Relaxed structures from a DFT study of these cases:
- RuO4 adsorbed on a full inhibitor layer of benzaldehyde (bound by benzaldehyde → benzaldehyde*; 2.2 per nm²) on bare TiN(100)
- the reaction RuO4 → RuO3* + O* at a full inhibitor layer of benzaldehyde (bound by benzaldehyde → benzaldehyde*; 2.2 per nm²), less one molecule per cell, on bare TiN(100)

They can include metastable forms and reference structures, such as a clean host or a free molecule. Learned potentials proposed many of the starting structures, and made any amorphous part.

A slab (C28H24N80O8RuTi80, net moment 0.6 μB), relaxed in r2SCAN+rVV10 with the first 80 atoms held:
221
Lattice="13.3585 0 0 0 13.3585 0 0 0 27.5" pbc="T T F"
N 0 0 6
N 6.679 0 6
Ti 4.676 0.668 6
Ti 11.355 0.668 6
N 2.672 1.336 6
N 9.351 1.336 6
Ti 0.668 2.004 6
Ti 7.347 2.004 6
N 5.343 2.672 6
N 12.023 2.672 6
Ti 3.34 3.34 6
Ti 10.019 3.34 6
N 1.336 4.008 6
N 8.015 4.008 6
Ti 6.011 4.676 6
Ti 12.691 4.676 6
N 4.008 5.343 6
N 10.687 5.343 6
Ti 2.004 6.011 6
Ti 8.683 6.011 6
N 0 6.679 6
N 6.679 6.679 6
Ti 4.676 7.347 6
Ti 11.355 7.347 6
N 2.672 8.015 6
N 9.351 8.015 6
Ti 0.668 8.683 6
Ti 7.347 8.683 6
N 5.343 9.351 6
N 12.023 9.351 6
Ti 3.34 10.019 6
Ti 10.019 10.019 6
N 1.336 10.687 6
N 8.015 10.687 6
Ti 6.011 11.355 6
Ti 12.691 11.355 6
N 4.008 12.023 6
N 10.687 12.023 6
Ti 2.004 12.691 6
Ti 8.683 12.691 6
Ti 0 0 8.112
Ti 6.679 0 8.112
N 4.676 0.668 8.112
N 11.355 0.668 8.112
Ti 2.672 1.336 8.112
Ti 9.351 1.336 8.112
N 0.668 2.004 8.112
N 7.347 2.004 8.112
Ti 5.343 2.672 8.112
Ti 12.023 2.672 8.112
N 3.34 3.34 8.112
N 10.019 3.34 8.112
Ti 1.336 4.008 8.112
Ti 8.015 4.008 8.112
N 6.011 4.676 8.112
N 12.691 4.676 8.112
Ti 4.008 5.343 8.112
Ti 10.687 5.343 8.112
N 2.004 6.011 8.112
N 8.683 6.011 8.112
Ti 0 6.679 8.112
Ti 6.679 6.679 8.112
N 4.676 7.347 8.112
N 11.355 7.347 8.112
Ti 2.672 8.015 8.112
Ti 9.351 8.015 8.112
N 0.668 8.683 8.112
N 7.347 8.683 8.112
Ti 5.343 9.351 8.112
Ti 12.023 9.351 8.112
N 3.34 10.019 8.112
N 10.019 10.019 8.112
Ti 1.336 10.687 8.112
Ti 8.015 10.687 8.112
N 6.011 11.355 8.112
N 12.691 11.355 8.112
Ti 4.008 12.023 8.112
Ti 10.687 12.023 8.112
N 2.004 12.691 8.112
N 8.683 12.691 8.112
Ti 11.341 0.638 10.23
Ti 4.667 0.655 10.248
N 2.678 1.331 10.247
N 9.36 1.338 10.238
Ti 0.687 2.009 10.205
Ti 7.364 2.002 10.204
N 5.339 2.666 10.238
N 12.023 2.671 10.249
Ti 3.327 3.365 10.214
Ti 10.014 3.351 10.218
N 8.009 4.007 10.248
Ti 6 4.681 10.229
Ti 12.686 4.708 10.225
Ti 8.702 5.982 10.207
N 6.669 6.678 10.246
N 13.355 6.68 10.24
Ti 4.631 7.336 10.214
Ti 11.382 7.331 10.22
N 2.666 8.018 10.245
N 9.353 8.014 10.237
Ti 0.673 8.686 10.25
Ti 7.327 8.681 10.225
Ti 10.056 10.043 10.201
N 1.338 10.684 10.234
N 8.016 10.686 10.233
Ti 12.705 11.336 10.232
Ti 5.99 11.369 10.225
Ti 2.016 12.654 10.232
Ti 8.698 12.692 10.23
N 6.685 -0.001 10.253
N 1.329 4.018 10.264
N 3.999 5.344 10.275
N 10.687 5.342 10.274
Ti 1.985 6.029 10.272
N 5.331 9.349 10.252
N 12.026 9.343 10.265
Ti 3.32 10.017 10.261
N 4.009 12.017 10.278
N 10.697 12.023 10.271
N 0.006 13.356 10.255
Ti 5.36 2.661 12.239
Ti 12.035 2.663 12.238
N 3.348 3.314 12.245
N 10.025 3.314 12.249
Ti 6.665 6.684 12.229
Ti 9.327 8.013 12.204
Ti 8.024 10.685 12.208
Ti 0.003 0.039 12.279
Ti 6.698 0.025 12.301
Ti 2.67 1.345 12.303
Ti 9.353 1.33 12.299
N 0.667 1.998 12.254
N 7.348 1.996 12.257
Ti 7.987 3.984 12.343
N 1.993 6.021 12.261
N 8.661 6.046 12.273
N 11.3 7.342 12.318
N 0.653 8.672 12.29
Ti 5.373 9.349 12.274
N 3.357 10.016 12.306
N 9.994 10.004 12.276
N 6.043 11.354 12.332
N 12.7 11.371 12.263
N 2.013 12.697 12.312
N 8.699 12.668 12.336
N 4.688 0.685 12.382
N 11.361 0.672 12.372
Ti 1.326 3.966 12.387
N 6.006 4.678 12.382
N 12.665 4.667 12.38
N 4.672 7.331 12.363
N 7.358 8.683 12.367
Ti 4.017 5.291 12.53
Ti 10.629 5.3 12.548
Ti 12.001 9.36 12.486
Ti 4.055 12.041 12.459
Ti 10.697 12.023 12.522
Ti 2.727 7.991 12.629
Ti 13.288 6.627 12.66
Ti 1.334 10.742 12.666
O 2.342 8.111 14.326
Ru 0.472 8.879 14.257
O 3.61 4.959 14.374
O 10.106 4.971 14.367
O 13.257 6.894 14.376
O 11.868 9.598 14.419
H 6.135 10.247 14.438
O 1.175 10.772 14.431
O 10.877 11.732 14.358
O 4.051 11.884 14.413
C 8.826 4.605 14.586
C 2.316 4.675 14.607
C 9.175 2.117 14.79
C 2.528 2.158 14.779
H 3.607 2.221 14.835
H 10.247 2.251 14.842
C 8.35 3.305 14.817
C 1.776 3.397 14.809
H 8.147 5.423 14.846
H 1.679 5.535 14.819
H 2.491 0.028 14.91
C 1.893 0.93 14.879
C 8.625 0.851 14.898
H 7.14 8.023 14.883
C 7.226 0.659 14.966
C 0.489 0.829 14.954
C 5.611 9.513 15.047
H 9.292 13.356 14.969
C 13.117 2.024 15.135
C 6.947 3.083 15.091
C 0.357 3.264 15.051
H 0.028 13.217 15.117
C 6.427 1.811 15.164
H 13.134 4.167 15.214
C 11.47 10.777 15.155
H 6.819 13.033 15.182
H 6.303 3.94 15.267
C 6.19 8.282 15.34
H 5.383 1.677 15.425
H 12.065 1.962 15.391
C 3.775 11.146 15.421
H 8.753 11.094 15.37
H 12.398 11.183 15.586
C 4.429 9.919 15.71
H 2.964 11.468 16.078
C 9.168 10.534 16.203
C 5.598 7.422 16.256
C 10.54 10.309 16.254
H 6.047 6.46 16.472
C 3.872 9.053 16.673
C 4.437 7.821 16.927
H 2.961 9.352 17.179
C 8.342 10.065 17.22
H 7.275 10.246 17.178
C 11.076 9.608 17.332
H 12.147 9.433 17.374
H 3.973 7.152 17.641
C 10.253 9.129 18.341
C 8.882 9.359 18.287
H 8.236 8.99 19.074
H 10.679 8.581 19.173

A slab (C21H18N80O7RuTi80, net moment 1 μB), relaxed in r2SCAN+rVV10 with the first 80 atoms held:
207
Lattice="13.3585 0 0 0 13.3585 0 0 0 22.5" pbc="T T F"
N 0 0 6
N 6.679 0 6
Ti 4.676 0.668 6
Ti 11.355 0.668 6
N 2.672 1.336 6
N 9.351 1.336 6
Ti 0.668 2.004 6
Ti 7.347 2.004 6
N 5.343 2.672 6
N 12.023 2.672 6
Ti 3.34 3.34 6
Ti 10.019 3.34 6
N 1.336 4.008 6
N 8.015 4.008 6
Ti 6.011 4.676 6
Ti 12.691 4.676 6
N 4.008 5.343 6
N 10.687 5.343 6
Ti 2.004 6.011 6
Ti 8.683 6.011 6
N 0 6.679 6
N 6.679 6.679 6
Ti 4.676 7.347 6
Ti 11.355 7.347 6
N 2.672 8.015 6
N 9.351 8.015 6
Ti 0.668 8.683 6
Ti 7.347 8.683 6
N 5.343 9.351 6
N 12.023 9.351 6
Ti 3.34 10.019 6
Ti 10.019 10.019 6
N 1.336 10.687 6
N 8.015 10.687 6
Ti 6.011 11.355 6
Ti 12.691 11.355 6
N 4.008 12.023 6
N 10.687 12.023 6
Ti 2.004 12.691 6
Ti 8.683 12.691 6
Ti 0 0 8.112
Ti 6.679 0 8.112
N 4.676 0.668 8.112
N 11.355 0.668 8.112
Ti 2.672 1.336 8.112
Ti 9.351 1.336 8.112
N 0.668 2.004 8.112
N 7.347 2.004 8.112
Ti 5.343 2.672 8.112
Ti 12.023 2.672 8.112
N 3.34 3.34 8.112
N 10.019 3.34 8.112
Ti 1.336 4.008 8.112
Ti 8.015 4.008 8.112
N 6.011 4.676 8.112
N 12.691 4.676 8.112
Ti 4.008 5.343 8.112
Ti 10.687 5.343 8.112
N 2.004 6.011 8.112
N 8.683 6.011 8.112
Ti 0 6.679 8.112
Ti 6.679 6.679 8.112
N 4.676 7.347 8.112
N 11.355 7.347 8.112
Ti 2.672 8.015 8.112
Ti 9.351 8.015 8.112
N 0.668 8.683 8.112
N 7.347 8.683 8.112
Ti 5.343 9.351 8.112
Ti 12.023 9.351 8.112
N 3.34 10.019 8.112
N 10.019 10.019 8.112
Ti 1.336 10.687 8.112
Ti 8.015 10.687 8.112
N 6.011 11.355 8.112
N 12.691 11.355 8.112
Ti 4.008 12.023 8.112
Ti 10.687 12.023 8.112
N 2.004 12.691 8.112
N 8.683 12.691 8.112
N 0.004 0.005 10.244
Ti 11.33 0.648 10.234
Ti 4.64 0.685 10.236
N 2.675 1.342 10.24
N 9.352 1.338 10.246
Ti 0.725 2.028 10.209
Ti 7.36 2.017 10.221
N 12.025 2.661 10.241
Ti 9.998 3.355 10.21
N 1.324 4.01 10.233
Ti 5.985 4.668 10.235
Ti 12.684 4.682 10.227
N 4.01 5.34 10.238
Ti 2.022 5.959 10.217
Ti 8.695 5.975 10.212
N 0.006 6.675 10.248
N 6.681 6.674 10.243
Ti 4.662 7.327 10.212
Ti 11.344 7.329 10.219
N 2.667 8.014 10.247
N 9.349 8.015 10.239
Ti 0.657 8.679 10.23
Ti 7.336 8.691 10.228
N 5.344 9.346 10.249
N 12.026 9.34 10.242
Ti 3.373 10.043 10.219
Ti 10.053 10.041 10.216
N 1.343 10.693 10.24
N 8.018 10.689 10.234
Ti 12.673 11.346 10.216
Ti 5.992 11.365 10.223
Ti 2.037 12.711 10.214
Ti 8.709 12.687 10.223
N 6.68 0.007 10.263
N 5.33 2.674 10.299
Ti 3.321 3.348 10.295
N 8.002 4.01 10.276
N 10.69 5.34 10.268
N 4.014 12.032 10.273
N 10.692 12.021 10.265
Ti 12.018 2.66 12.211
N 10.031 3.316 12.237
Ti 6.684 6.703 12.224
Ti 13.337 6.695 12.244
Ti 2.662 8.02 12.228
Ti 9.364 8.014 12.225
Ti 1.352 10.677 12.218
Ti 8.026 10.676 12.216
Ti 13.343 13.35 12.219
Ti 6.705 0.009 12.268
N 4.698 0.663 12.347
Ti 9.352 1.326 12.31
N 0.63 1.981 12.297
N 7.344 1.988 12.301
N 3.285 3.357 12.31
N 1.988 6.052 12.302
N 8.67 6.064 12.264
N 4.676 7.36 12.337
Ti 5.352 9.346 12.292
Ti 12.044 9.341 12.284
N 3.337 10.005 12.311
N 10.017 9.997 12.298
N 6.046 11.36 12.336
N 12.72 11.352 12.326
N 1.984 12.68 12.326
N 8.688 12.671 12.32
N 11.369 0.669 12.38
Ti 5.348 2.669 12.387
Ti 8.01 3.985 12.439
N 6.038 4.686 12.357
N 12.667 4.673 12.36
N 11.343 7.333 12.353
N 0.685 8.684 12.363
N 7.363 8.687 12.371
Ti 10.707 12.016 12.445
Ti 10.676 5.328 12.528
Ti 4.05 12.028 12.461
Ti 1.306 4.022 12.62
Ti 2.652 1.269 12.703
Ti 4.045 5.407 12.69
O 1.545 3.952 14.337
O 10.221 5.035 14.344
O 2.659 1.407 14.413
O 3.979 5.298 14.407
O 10.643 11.731 14.38
O 3.923 11.838 14.366
Ru 3.466 3.306 14.49
C 8.935 4.634 14.525
H 12.681 10.274 14.642
H 5.94 10.368 14.615
C 9.489 2.214 14.846
H 10.551 2.433 14.839
H 8.244 5.427 14.83
C 8.567 3.311 14.879
H 9.764 0.105 14.997
C 9.042 0.911 14.976
H 0.476 8.094 14.983
H 7.073 8.193 15.028
C 12.125 9.395 14.957
C 5.386 9.519 15.004
C 7.672 0.632 15.143
C 10.099 10.788 15.094
C 7.208 3.005 15.177
C 12.778 8.187 15.218
C 3.395 10.959 15.155
C 6.782 1.691 15.315
H 6.493 3.808 15.331
C 6.031 8.318 15.308
C 10.766 9.566 15.337
H 7.34 12.967 15.293
C 4.047 9.732 15.43
H 9.095 10.953 15.502
H 5.748 1.501 15.571
H 2.427 11.191 15.611
C 12.102 7.119 15.79
O 4.324 3.051 15.938
C 10.102 8.473 15.948
H 12.608 6.178 15.967
C 5.36 7.3 15.969
C 3.388 8.686 16.118
H 5.847 6.356 16.178
C 10.756 7.278 16.157
H 9.073 8.597 16.27
C 4.028 7.491 16.364
H 2.367 8.839 16.453
H 10.231 6.449 16.614
H 3.504 6.683 16.857

A slab (C21H18N80O7RuTi80), relaxed in r2SCAN+rVV10 with the first 80 atoms held:
207
Lattice="13.3585 0 0 0 13.3585 0 0 0 22.5" pbc="T T F"
N 0 0 6
N 6.679 0 6
Ti 4.676 0.668 6
Ti 11.355 0.668 6
N 2.672 1.336 6
N 9.351 1.336 6
Ti 0.668 2.004 6
Ti 7.347 2.004 6
N 5.343 2.672 6
N 12.023 2.672 6
Ti 3.34 3.34 6
Ti 10.019 3.34 6
N 1.336 4.008 6
N 8.015 4.008 6
Ti 6.011 4.676 6
Ti 12.691 4.676 6
N 4.008 5.343 6
N 10.687 5.343 6
Ti 2.004 6.011 6
Ti 8.683 6.011 6
N 0 6.679 6
N 6.679 6.679 6
Ti 4.676 7.347 6
Ti 11.355 7.347 6
N 2.672 8.015 6
N 9.351 8.015 6
Ti 0.668 8.683 6
Ti 7.347 8.683 6
N 5.343 9.351 6
N 12.023 9.351 6
Ti 3.34 10.019 6
Ti 10.019 10.019 6
N 1.336 10.687 6
N 8.015 10.687 6
Ti 6.011 11.355 6
Ti 12.691 11.355 6
N 4.008 12.023 6
N 10.687 12.023 6
Ti 2.004 12.691 6
Ti 8.683 12.691 6
Ti 0 0 8.112
Ti 6.679 0 8.112
N 4.676 0.668 8.112
N 11.355 0.668 8.112
Ti 2.672 1.336 8.112
Ti 9.351 1.336 8.112
N 0.668 2.004 8.112
N 7.347 2.004 8.112
Ti 5.343 2.672 8.112
Ti 12.023 2.672 8.112
N 3.34 3.34 8.112
N 10.019 3.34 8.112
Ti 1.336 4.008 8.112
Ti 8.015 4.008 8.112
N 6.011 4.676 8.112
N 12.691 4.676 8.112
Ti 4.008 5.343 8.112
Ti 10.687 5.343 8.112
N 2.004 6.011 8.112
N 8.683 6.011 8.112
Ti 0 6.679 8.112
Ti 6.679 6.679 8.112
N 4.676 7.347 8.112
N 11.355 7.347 8.112
Ti 2.672 8.015 8.112
Ti 9.351 8.015 8.112
N 0.668 8.683 8.112
N 7.347 8.683 8.112
Ti 5.343 9.351 8.112
Ti 12.023 9.351 8.112
N 3.34 10.019 8.112
N 10.019 10.019 8.112
Ti 1.336 10.687 8.112
Ti 8.015 10.687 8.112
N 6.011 11.355 8.112
N 12.691 11.355 8.112
Ti 4.008 12.023 8.112
Ti 10.687 12.023 8.112
N 2.004 12.691 8.112
N 8.683 12.691 8.112
N 0.005 0.003 10.234
Ti 4.653 0.661 10.234
Ti 11.389 0.67 10.241
N 2.671 1.339 10.238
N 9.363 1.335 10.249
Ti 7.355 2.005 10.193
N 5.333 2.671 10.25
N 12.025 2.664 10.235
Ti 3.294 3.312 10.224
Ti 10.04 3.342 10.23
N 1.326 4.004 10.238
N 8.022 4.005 10.249
Ti 12.686 4.642 10.249
Ti 6.017 4.672 10.227
N 4.002 5.337 10.242
Ti 1.981 5.974 10.226
Ti 8.698 5.987 10.206
N 6.68 6.677 10.234
Ti 11.347 7.318 10.226
Ti 4.663 7.365 10.212
N 2.661 8.013 10.25
N 9.352 8.017 10.24
Ti 0.657 8.681 10.24
Ti 7.338 8.688 10.227
N 5.344 9.358 10.236
Ti 3.364 10.045 10.22
Ti 10.05 10.036 10.217
N 1.339 10.695 10.247
N 8.017 10.69 10.237
Ti 5.998 11.366 10.226
Ti 12.683 11.386 10.224
Ti 2 12.735 10.238
Ti 8.702 12.69 10.224
N 6.678 0.002 10.258
Ti 0.672 2.008 10.309
N 10.689 5.335 10.279
N 13.351 6.667 10.254
N 12.027 9.35 10.255
N 4.005 12.03 10.271
N 10.692 12.03 10.271
N 7.344 2.001 12.234
Ti 4.024 5.356 12.227
Ti 6.668 6.693 12.22
Ti 13.332 6.7 12.249
Ti 9.352 8.019 12.227
Ti 1.357 10.657 12.226
Ti 8.017 10.678 12.223
Ti 6.699 0.016 12.306
N 11.326 0.646 12.326
Ti 9.316 1.331 12.293
N 0.655 2 12.31
Ti 5.374 2.685 12.26
N 10.021 3.309 12.259
N 3.375 3.369 12.31
Ti 7.967 3.988 12.349
N 12.659 4.709 12.335
N 8.66 6.052 12.254
N 4.666 7.349 12.32
Ti 2.673 8.012 12.258
Ti 5.346 9.331 12.275
Ti 12.026 9.335 12.293
N 3.343 10.008 12.288
N 10.011 9.999 12.295
N 12.711 11.344 12.337
N 6.041 11.36 12.344
N 2.022 12.664 12.3
N 8.677 12.678 12.318
N 4.693 0.67 12.352
N 6.003 4.697 12.372
N 2.005 6.027 12.354
N 11.329 7.328 12.358
N 0.675 8.683 12.386
N 7.356 8.684 12.377
Ti 4.037 12.034 12.468
Ti 10.681 12.027 12.455
Ti 10.636 5.326 12.56
Ti 2.724 1.347 12.7
Ti 11.975 2.674 12.662
Ti 1.355 4.063 12.708
Ti 0.01 13.287 12.691
Ru 0.787 2.055 14.292
O 0.131 0.102 14.405
O 2.712 1.43 14.444
O 12.172 2.633 14.384
O 10.039 4.985 14.35
O 3.962 11.824 14.399
O 10.527 11.815 14.38
O 1.378 4.004 14.453
C 8.761 4.619 14.556
H 12.499 10.236 14.665
C 9.042 2.109 14.813
C 8.258 3.325 14.794
H 8.078 5.444 14.793
H 5.823 10.174 14.847
C 7.008 0.734 14.876
C 8.417 0.874 14.887
H 10.121 2.187 14.921
C 6.235 1.914 15.021
C 6.832 3.156 14.984
H 0.131 7.962 14.963
C 5.151 9.33 14.973
C 11.883 9.386 14.954
C 3.239 10.893 14.953
H 9.048 13.357 14.973
H 6.227 4.044 15.131
H 6.722 7.879 15.119
C 9.933 10.892 15.076
H 6.546 13.127 15.07
H 5.163 1.831 15.192
C 5.649 8.042 15.174
C 12.447 8.134 15.208
C 3.763 9.594 15.155
H 2.199 11.129 15.214
C 10.529 9.634 15.314
C 4.795 6.977 15.449
C 2.911 8.492 15.421
C 3.414 7.208 15.543
H 8.943 11.11 15.495
H 5.192 5.981 15.608
H 1.855 8.684 15.574
H 2.74 6.378 15.734
C 11.702 7.105 15.766
H 12.14 6.128 15.926
C 9.788 8.577 15.899
C 10.364 7.343 16.113
H 8.761 8.763 16.197
H 9.782 6.544 16.555

A slab (C21H18N80O7RuTi80), relaxed in r2SCAN+rVV10 with the first 80 atoms held:
207
Lattice="13.3585 0 0 0 13.3585 0 0 0 22.5" pbc="T T F"
N 0 0 6
N 6.679 0 6
Ti 4.676 0.668 6
Ti 11.355 0.668 6
N 2.672 1.336 6
N 9.351 1.336 6
Ti 0.668 2.004 6
Ti 7.347 2.004 6
N 5.343 2.672 6
N 12.023 2.672 6
Ti 3.34 3.34 6
Ti 10.019 3.34 6
N 1.336 4.008 6
N 8.015 4.008 6
Ti 6.011 4.676 6
Ti 12.691 4.676 6
N 4.008 5.343 6
N 10.687 5.343 6
Ti 2.004 6.011 6
Ti 8.683 6.011 6
N 0 6.679 6
N 6.679 6.679 6
Ti 4.676 7.347 6
Ti 11.355 7.347 6
N 2.672 8.015 6
N 9.351 8.015 6
Ti 0.668 8.683 6
Ti 7.347 8.683 6
N 5.343 9.351 6
N 12.023 9.351 6
Ti 3.34 10.019 6
Ti 10.019 10.019 6
N 1.336 10.687 6
N 8.015 10.687 6
Ti 6.011 11.355 6
Ti 12.691 11.355 6
N 4.008 12.023 6
N 10.687 12.023 6
Ti 2.004 12.691 6
Ti 8.683 12.691 6
Ti 0 0 8.112
Ti 6.679 0 8.112
N 4.676 0.668 8.112
N 11.355 0.668 8.112
Ti 2.672 1.336 8.112
Ti 9.351 1.336 8.112
N 0.668 2.004 8.112
N 7.347 2.004 8.112
Ti 5.343 2.672 8.112
Ti 12.023 2.672 8.112
N 3.34 3.34 8.112
N 10.019 3.34 8.112
Ti 1.336 4.008 8.112
Ti 8.015 4.008 8.112
N 6.011 4.676 8.112
N 12.691 4.676 8.112
Ti 4.008 5.343 8.112
Ti 10.687 5.343 8.112
N 2.004 6.011 8.112
N 8.683 6.011 8.112
Ti 0 6.679 8.112
Ti 6.679 6.679 8.112
N 4.676 7.347 8.112
N 11.355 7.347 8.112
Ti 2.672 8.015 8.112
Ti 9.351 8.015 8.112
N 0.668 8.683 8.112
N 7.347 8.683 8.112
Ti 5.343 9.351 8.112
Ti 12.023 9.351 8.112
N 3.34 10.019 8.112
N 10.019 10.019 8.112
Ti 1.336 10.687 8.112
Ti 8.015 10.687 8.112
N 6.011 11.355 8.112
N 12.691 11.355 8.112
Ti 4.008 12.023 8.112
Ti 10.687 12.023 8.112
N 2.004 12.691 8.112
N 8.683 12.691 8.112
N 0.005 0.003 10.235
Ti 4.654 0.661 10.235
Ti 11.388 0.669 10.241
N 2.671 1.339 10.238
N 9.363 1.335 10.249
Ti 7.355 2.005 10.193
N 5.333 2.671 10.25
N 12.025 2.664 10.236
Ti 3.294 3.312 10.223
Ti 10.04 3.341 10.23
N 1.326 4.004 10.237
N 8.021 4.005 10.248
Ti 12.686 4.642 10.249
Ti 6.017 4.672 10.228
N 4.002 5.337 10.242
Ti 1.981 5.974 10.225
Ti 8.699 5.988 10.205
N 6.68 6.677 10.235
Ti 11.348 7.318 10.226
Ti 4.663 7.366 10.212
N 9.352 8.017 10.24
Ti 0.657 8.681 10.24
Ti 7.338 8.688 10.227
N 5.345 9.358 10.235
Ti 3.364 10.046 10.219
Ti 10.05 10.035 10.217
N 1.34 10.695 10.248
N 8.018 10.69 10.237
Ti 5.999 11.367 10.226
Ti 12.683 11.386 10.224
Ti 2.001 12.736 10.238
Ti 8.702 12.69 10.224
N 6.678 0.002 10.258
Ti 0.672 2.009 10.312
N 10.689 5.335 10.279
N 13.351 6.667 10.253
N 2.662 8.014 10.25
N 12.027 9.35 10.254
N 4.005 12.03 10.271
N 10.692 12.03 10.271
N 7.344 2.002 12.234
Ti 4.023 5.357 12.228
Ti 6.667 6.692 12.221
Ti 13.333 6.7 12.248
Ti 9.351 8.018 12.227
Ti 1.357 10.657 12.226
Ti 8.018 10.678 12.223
Ti 6.699 0.017 12.308
N 11.325 0.647 12.325
Ti 9.315 1.331 12.294
N 0.655 2.001 12.312
Ti 5.375 2.686 12.261
N 10.022 3.309 12.259
N 3.375 3.37 12.309
Ti 7.969 3.99 12.344
N 12.659 4.71 12.335
N 8.659 6.051 12.256
N 4.666 7.35 12.32
Ti 2.672 8.014 12.258
Ti 5.347 9.331 12.275
Ti 12.026 9.335 12.292
N 3.342 10.009 12.286
N 10.012 9.998 12.294
N 12.711 11.344 12.338
N 6.042 11.36 12.344
N 2.022 12.665 12.3
N 8.678 12.678 12.318
N 4.693 0.67 12.352
N 6.004 4.697 12.373
N 2.005 6.029 12.353
N 11.329 7.328 12.359
N 0.676 8.683 12.387
N 7.356 8.684 12.377
Ti 4.037 12.033 12.467
Ti 10.68 12.027 12.454
Ti 10.636 5.327 12.561
Ti 2.726 1.349 12.7
Ti 11.974 2.674 12.661
Ti 1.355 4.062 12.71
Ti 0.009 13.283 12.687
Ru 0.793 2.065 14.293
O 0.135 0.114 14.4
O 2.716 1.435 14.442
O 12.177 2.635 14.383
O 10.038 4.981 14.351
O 3.957 11.819 14.399
O 10.527 11.815 14.38
O 1.383 4.012 14.455
C 8.761 4.614 14.559
H 12.495 10.237 14.665
C 9.04 2.104 14.809
C 8.257 3.321 14.793
H 8.078 5.439 14.794
H 5.822 10.167 14.839
C 7.006 0.73 14.872
C 8.414 0.87 14.883
H 10.119 2.18 14.919
C 6.233 1.911 15.021
C 6.831 3.153 14.988
H 0.129 7.964 14.964
C 5.15 9.323 14.969
C 11.88 9.387 14.955
C 3.238 10.887 14.956
H 9.045 13.352 14.969
H 6.226 4.041 15.138
H 6.722 7.873 15.119
C 9.929 10.892 15.072
H 6.543 13.123 15.069
H 5.162 1.828 15.195
C 5.649 8.036 15.176
C 12.444 8.135 15.208
C 3.762 9.588 15.154
H 2.201 11.124 15.225
C 10.525 9.634 15.313
C 2.913 8.488 15.429
C 4.797 6.972 15.458
H 8.937 11.109 15.486
H 5.193 5.978 15.625
C 3.416 7.204 15.558
H 1.858 8.681 15.587
H 2.743 6.376 15.758
C 11.698 7.106 15.764
H 12.136 6.128 15.923
C 9.784 8.577 15.895
C 10.36 7.342 16.109
H 8.756 8.762 16.192
H 9.777 6.542 16.548
